cubic Ag₇Ge (No. 225), +1% biaxial strain parallel to (001), zero out-of-plane strain / LDA / mean density of states in a window of roughly ±0.2 eV centred on E_F: 0.288 states/eV per atom
tetragonal BaAg₂PbSi (No. 107) / r²SCAN / mean density of states in a window of roughly ±0.2 eV centred on E_F: 0.371 states/eV per atom
corundum-type Ti2O3 (R-3c) / r²SCAN / mean density of states in a window of roughly ±0.2 eV centred on E_F: 0.454 states/eV per atom
rhombohedral Hg₄ZnSe₅ (No. 166) / r²SCAN / mean density of states in a window of roughly ±0.2 eV centred on E_F: 0.417 states/eV per atom
tetragonal Pd₅PbAs (No. 123), at the lattice parameters of Pd₅PbP / TM / mean density of states in a window of roughly ±0.2 eV centred on E_F: 0.418 states/eV per atom
tetragonal Sc₅Ag₄Cd (No. 123) / r²SCAN / mean density of states in a window of roughly ±0.2 eV centred on E_F: 0.750 states/eV per atom
rhombohedral InGa₂B₂Bi₅ (No. 160), +2.4% equibiaxial strain in (0001) / PBEsol / mean density of states in a window of roughly ±0.2 eV centred on E_F: 0.206 states/eV per atom / average in-plane stress (tensile positive): 1.935 GPa
orthorhombic Pt₂RhCoAl₄ (No. 65) / PBEsol / mean density of states in a window of roughly ±0.2 eV centred on E_F: 0.317 states/eV per atom / Hill-averaged shear modulus G_H: 94.39 GPa / Hill Young's modulus E_H: 245.2 GPa / Poisson's ratio ν_H in the Hill approximation: 0.299 / speed of sound (longitudinal, polycrystalline): 5.654 km/s / polycrystalline transverse sound velocity: 3.028 km/s
orthorhombic HfZr₂CoNi₂Al₃ (No. 38), +2% biaxial strain parallel to (001), zero out-of-plane strain / r²SCAN / mean density of states in a window of roughly ±0.2 eV centred on E_F: 0.650 states/eV per atom / total energy per atom referenced to zero strain: 12.80 meV per atom / average in-plane stress (tensile positive): 6.236 GPa
EuGe2-type barium silicide, -2% uniaxial deformation along [11̄00] / HSE06 / mean density of states in a window of roughly ±0.2 eV centred on E_F: 0.205 states/eV per atom / Fermi velocity averaged over the Fermi surface: 6.719 10⁵ m/s
Cd3In (Pm-3m), +2.4% biaxial strain in the (001) plane / r²SCAN-L / mean density of states in a window of roughly ±0.2 eV centred on E_F: 0.384 states/eV per atom / Fermi velocity averaged over the Fermi surface: 12.88 10⁵ m/s / average in-plane stress (tensile positive): 1.620 GPa
rhombohedral NiCu₂Sn₄ (No. 166), at the lattice parameters of AuCu₂Sn₄ / PBEsol / mean density of states in a window of roughly ±0.2 eV centred on E_F: 0.444 states/eV per atom
Ce4Pt3AuIn2 (Amm2) / MS1 / mean density of states in a window of roughly ±0.2 eV centred on E_F: 1.474 states/eV per atom
cubic AgPdSn (No. 216), at the lattice parameters of AgAuSn / WC / mean density of states in a window of roughly ±0.2 eV centred on E_F: 0.468 states/eV per atom / Fermi velocity averaged over the Fermi surface: 9.442 10⁵ m/s
tetragonal YAu₄Ag₂ (No. 139), -1% equibiaxial strain in (001) / r²SCAN / mean density of states in a window of roughly ±0.2 eV centred on E_F: 0.461 states/eV per atom / total energy per atom referenced to zero strain: 1.906 meV per atom / average in-plane stress (tensile positive): -1.740 GPa
tetragonal Ru₂NiSnSi₂ (No. 123) / rMS-RPBEl / mean density of states in a window of roughly ±0.2 eV centred on E_F: 0.377 states/eV per atom